Simulation summary

According to HSE06 hybrid DFT, Ta2ZrV2N5 [P3m1, no. 156] (on the lattice of Ta2NbV2N5) has a calculated bandgap energy of 0.0 eV.
According to HISS, Ru2CO [I41/amd] (remark: doubtful: it relaxed to a cell whose proportions differ from the given one's by over 8%) has a calculated bandgap energy of 0.0 eV.
According to HISS+SOC, Cu2VTeS3 [Cm, no. 8] (+0.75% biaxial strain in the (001) plane) has a calculated bandgap energy of 0.0 eV.
According to r2SCAN meta-GGA, CaS2O6 [R3, no. 146] has a calculated bandgap energy of 6.2 eV.
At the DD-PBE0 level, MoW3Te8 [P-6m2] shows a calculated bandgap energy of 1.4 eV.
According to DD-RSH-CAM, Y2ScInN4 [Cmmm] (at 4 GPa) has a calculated bandgap energy of 2.1 eV.
According to r2SCAN meta-GGA, HfZr2Ti3Nb3Ga3 [Cmm2, no. 35] has a calculated bandgap energy of 0.0 eV.
At the HSE06 hybrid DFT level, Fe3GaSn2 [P6/mmm] shows a calculated bandgap energy of 0.0 eV.